Simulation summary

hcp Ru(0001) / AlNi-terminated Cmmm Ni5Al3(001) junction, lower crystal first, 15:4 ratio of surface cells, max. strain 2.7%, 14° between close-packed directions of adjacent crystals; PBEsol + Landauer transport (remark: the same calculation in r2SCAN missed its lab check on sharp joins of pure metals; an idealized interface); ASR (area-specific resistance): 1.92 fΩ m²; electron reflection coefficient R (mean), bottom Ru side incidence: 79.8 %; R̄ (incident from the upper Ni5Al3): 49.6 %; Landauer conductance per unit area: 0.3365 ×10¹⁵ S/m²